First-principles data

PET-OMat-S (machine-learned potential) run on La6Hf2Sc (Immm) finished: mean atomic volume = 31.6 Å^3/atom